{"formula": "monoclinic LaGa₃O₆", "sg": "C2/c", "xc": "r²SCAN", "crystal density [g/cm3]": 5.99, "decomposition energy (negative if stable) [meV per atom]": 14, "atomization energy per atom [eV/atom]": 5.46}
{"formula": "triclinic Hf₂S₅", "sg": "P1̄", "xc": "r²SCAN+rVV10", "magnetization M [μB/atom]": 0.00}
{"formula": "orthorhombic Co₃Pt", "sg": "Pmm2", "xc": "r²SCAN", "max. atomic moment [μB]": 2.08, "μ_0M_s [T]": 1.46, "absolute spin polarisation at the Fermi level [%]": 60, "energy of the lowest non-ferromagnetic order relative to the ferromagnetic state [meV per magnetic atom]": 101, "measured": "Co3Pt (phase not stated): saturation magnetisation = 1.382 T"}
{"formula": "tetragonal Nb₂CoC₂", "sg": "I4/mmm", "xc": "r²SCAN", "bulk elastic modulus [GPa]": 243}